{"compound": "ABC-type thermal ALD of Rh on Rh(111) with Rh(acac)(cod) (A), O2 (B) and NH3 (C)", "system": "doses: 10 Pa for 2 s then 100 Pa for 10 s then 100 Pa for 10 s, with 5 s purges, acac: acetylacetonate, cod: 1,5-cyclooctadiene", "method": "a mean-field microkinetic model on rev-vdW-DF2 (worse than guessing on published processes)", "remark": "this model missed its lab check; the model has no sink for the precursor's carbon, so any that stays limits growth; no growth of Rh, with solid C favoured; that may be false, as this functional puts deposition too far uphill", "net Rh growth per cycle (100 °C) [atoms/nm²]": 0.00}